We ran r²SCAN on tetragonal Cu$_{2}$ZnI$_{4}$ (I$\bar{4}$) and found that its net spin moment is 0.0 μ_B/atom.
When Ce1 Co2 Ge1 Si1 (I4mm) is calculated with r²SCAN, the net spin moment is 0.1 μ_B/atom.
When B-doped Si (10^19.8 cm⁻³) grown at 1200 °C is calculated with VASP (PBEsol), the log10 p (cm^-3) is 19.80, the log₁₀ of the concentration of compensating charges in cm⁻³ is 13.17, the log₁₀ of the solute saturation concentration in cm⁻³ is 20.22 and the supersaturation expressed as a chemical potential difference is -0.155 eV.
When tetragonal Ho$_{2}$RuPt (I4/mmm) is calculated with r²SCAN, the ΔH$_{f}$ is -0.9 eV atom⁻¹.
We ran r²SCAN on orthorhombic Tb$_{2}$Ni$_{2}$Al (Immm) and found that its D$_{calc}$ is 8.25 g/cm^3, its ΔE vs. competing phases is -11 meV/atom and its electronic DOS g(E$_{F}$) is 0.58 per eV per atom.
We ran r²SCAN on orthorhombic Y$_{4}$Co$_{2}$Ni$_{2}$Sn (Immm) and found that its theoretical VBM–CBM gap is 0.0 eV.
We ran r²SCAN on tetragonal CsYNi$_{4}$As$_{4}$ (P4/nmm) and found that its net spin moment is 0.0 μ_B/atom.
When tetragonal LiCuSe (P4/nmm) is calculated with r²SCAN, the D$_{calc}$ is 5.24 g/cm^3, the ΔE vs. competing phases is 29 meV/atom and the cohesive energy is 3.43 eV atom⁻¹.
When the (100) surface of NdRhGe3 (I4mm) is calculated with RPBE, the ΔE_C (RPBE) is 3.17 eV, the RPBE E$_{ad}$(CH$_{3}$) is 0.92 eV and the RPBE adsorption energy difference ΔE_C − ΔE_CH$_{3}$ is 2.25 eV.
When HgIn2S4 (P21/m) is calculated with r²SCAN+rVV10, the D$_{calc}$ is 5.37 g/cm^3, the ΔE vs. competing phases is 55 meV/atom and the cohesive energy is 3.22 eV atom⁻¹. When HgIn2S4 (spinel, Fd-3m) is measured, the density is 5.79 g/cm³ (directly measured density).
We ran our DFT code (r²SCAN) on MoTe2, doped with 10^20.51 cm⁻³ Nb, grown at 800 °C with anion share 0.35 and found that its log10 p (cm^-3) is 20.51, its acceptor level above the valence band maximum is 0.0649 eV, its log₁₀ of the solute saturation concentration in cm⁻³ is 21.07 and its supersaturation expressed as a chemical potential difference is -0.260 eV.
We ran r²SCAN+rVV10 on the (11$\bar{1}$) face of monoclinic WSiO$_{5}$ (Cc) (remark: may be polar) and found that its E$_{surf}$ is 0.9 J/m^2.
When Pd/Pd(100) (ε = +2%, T = 400 K, F = 0.05 ML/s) is calculated with VASP (PBE), the adatom diffusion barrier on a flat terrace is 0.761 eV, the migration barrier over a descending step is 0.899 eV, the log₁₀ of the island density N in cm⁻² is 12.75, the share of the seed surface remaining bare after 1 ML of growth is 29.9 % and the fraction exchanged into the seed is 0.0 %.
When monoclinic Fe$_{2}$SbTe$_{3}$ (Pm) is calculated with r²SCAN, the largest atomic magnetic moment is 1.44 Bohr magnetons, the J$_{s}$ is 0.00 T, the absolute DOS spin polarization at E$_{F}$ is 0.0 % and the FM stabilisation energy against the most favourable competing order is -5 meV per magnetic atom.
When K7LiSc8Cl16F16 (C2) is calculated with r²SCAN, the net spin moment is 0.0 μ_B/atom.
We ran r²SCAN+rVV10 on the (101) face of tetragonal LaAuSb$_{2}$ (P4/nmm) and found that its E$_{surf}$ is 0.9 J/m^2.